A substitutional Re impurity at the Ge site (Re_Ge) in rhombohedral germanium(II) telluride (1 in 27) was studied in r²SCAN, where its substitutional energy equals 2.7 eV.
Pd2PtAu7Ag intermetallic in Cm, No. 8 was studied in PET-OMat-S (machine-learned potential), where its G_Hill equals 27.83 GPa, its aggregate Young's modulus Y (VRH) equals 78.47 GPa, its frequency of the highest optical mode at Γ in the computed cell equals 155.9 cm⁻¹, its mixing energy relative to Pd2Au8Ag and Pd2Pt8Ag in the C2/m structure equals 9.375 meV atom⁻¹, its VRH Poisson's ratio equals 0.410 and its polycrystalline longitudinal sound velocity equals 3.301 km/s.